Simulation summary

Formula & System & Theory & Remark & Result \\
\hline
O/Rh(111) penetration TS & O coverage 10.6 nm⁻² (6 per cell), least strongly bound atom between its lowest-energy surface and subsurface (depth ≤ 2.15 Å) sites, others stay on the surface & rev-vdW-DF2 & the saddle leads to a state with a displaced host atom & magnitude of the largest host-atom displacement from all O in the simulation cell 1.77 Å; energy cost of the host-lattice distortion caused by all O atoms in the cell together 3.31 eV \\
H/Cu(110) & 1.8 H atoms per nm², energetically preferred site & rev-vdW-DF2 & - & maximum relaxation distance of any host atom 0.12 Å; host-lattice strain energy 0.04 eV \\
interstitial N in the Mo(110) subsurface & least tightly bound of 6 adsorbed N per cell (10.7 per nm²), incorporated at its most favorable site 2.15 to 4.3 Å into the slab, with the others kept on the surface & rev-vdW-DF2 & a whole plane shifted sideways, so it may depend on the slab's size & magnitude of the largest host-atom displacement from all N in the simulation cell 0.92 Å; energy cost of the host-lattice distortion caused by all N atoms in the cell together 4.15 eV \\
H* on Al-terminated Al3Ta(110) & 1.4 H atoms per nm², energetically preferred site & rev-vdW-DF2 & - & maximum relaxation distance of any host atom 0.09 Å; host-lattice strain energy 0.06 eV \\
interstitial N in the Ru(10-10) subsurface & N areal density 1.4 nm⁻², energetically preferred site between 2.15 and 4.3 Å deep & rev-vdW-DF2 & - & maximum relaxation distance of any host atom 0.19 Å; host-lattice strain energy 0.85 eV \\
F absorbed interstitially just beneath the NiSi(111) surface with Ni/Si termination & axes b < a < c, the most weakly bound atom of an adsorbed layer of 5.2 F atoms/nm² (4 per cell), with the others left on the surface, most stable site 2.15 to 4.3 Å deep & rev-vdW-DF2 & - & magnitude of the largest host-atom displacement from all F in the simulation cell 1.13 Å; energy cost of the host-lattice distortion caused by all F atoms in the cell together 2.23 eV \\
C/W(110) & 1.8 C atoms per nm², energetically preferred site & rev-vdW-DF2 & - & maximum relaxation distance of any host atom 0.10 Å; host-lattice strain energy 0.18 eV \\
atomic fluorine incorporated interstitially just below the Si-terminated (111) facet of CoSi2 & fluorine overlayer of 4.0 atoms/nm² (2 per cell), most loosely bound atom at its most stable interstitial site within a depth of 2.58 Å, others left adsorbed & rev-vdW-DF2 & metastable, as a structure with a displaced host atom lies lower & magnitude of the largest host-atom displacement from all F in the simulation cell 1.20 Å; energy cost of the host-lattice distortion caused by all F atoms in the cell together 2.38 eV \\
O absorbed interstitially just beneath the Al3Sc(111) surface with Al/Sc termination & least tightly bound of 4 adsorbed O per cell (4.6 per nm²), incorporated at its most favorable site 2.15 to 4.3 Å into the slab, with the others kept on the surface & rev-vdW-DF2 & - & magnitude of the largest host-atom displacement from all O in the simulation cell 0.33 Å; energy cost of the host-lattice distortion caused by all O atoms in the cell together 0.71 eV \\
atomic O on the Si-terminated C54-TiSi2(111) surface & axes a < b < c, 1.5 O atoms/nm², most stable site & rev-vdW-DF2 & the clean surface is partly reconstructed & maximum relaxation distance of any host atom 0.55 Å; host-lattice strain energy 0.37 eV \\
atomic H on the Si-terminated tetragonal MoSi2(112) surface & H coverage 9.7 atoms/nm² (8 per cell), most weakly bound adatom at its most stable site, the rest staying adsorbed & rev-vdW-DF2 & - & magnitude of the largest host-atom displacement from all H in the simulation cell 0.61 Å; energy cost of the host-lattice distortion caused by all H atoms in the cell together 0.40 eV \\